DFT results

When a (1 0 0) slab of Sr2ScO3F (space group #129) (8.0 Å film) is calculated with r²SCAN+D3(BJ)-ATM, the calculated Eg^dir is 3.962 eV.
When a (1 1 0) slab of aluminum monoxycarbide (space group #122) (9.4 Å film) is calculated with HSE, the calculated Eg^dir is 2.478 eV.
We ran HSE06@PBE on CaZn2P2 (space group P-3m1) and found that its calculated Eg^dir is 1.876 eV.
When KGaSe2 (space group #15) is calculated with optB88-vdW, the calculated Eg^dir is 2.393 eV.
We ran HSE06+D3 on Sn2WMo2S10 (space group #8) and found that its calculated Eg^dir is 0.977 eV.
When a (0 1 0) slab of CsKC2 (space group #62) (5.9 Å film) is calculated with HISS, the calculated Eg^dir is 3.557 eV.
When PbClI (space group #156) is calculated with HSE, the calculated Eg^dir is 3.460 eV.
We ran HSE on Cs2K2CdP2 (space group R-3m) and found that its calculated Eg^dir is 1.534 eV and its hole effective mass (harmonic mean over directions) is 1.389 m_e.